Ge dangling bond backed by two O and one Ge near the GeO₂/Ge(001) interface (model 2), 1.1 Å into the amorphous GeO2 from interface 1, total charge 0, reaction: Ge-H + H2O → Ge-OH + H2; HSE06 + transition-state theory with a kT/h prefactor (remark: one path at one site in one model; an end point may not be fully relaxed; more than one step, with one saddle converged; not checked against measurements); log10 of the zero-point-corrected forward rate per second (at 125 °C) -2.2; log10 of the zero-point-corrected forward rate per second (at 400 °C) 4.2